Computed values

Formula; Symmetry; Functional; Remark; VZn3Ga3–VCd3Ga3 mixing energy (R-3m endmembers as reference) [meV/atom]
VZnCd2Ga3; C2/m; PET-MAD-S 1.6 (machine-learned potential); doubtful: the cell and its end members may not have kept one structure; 15.10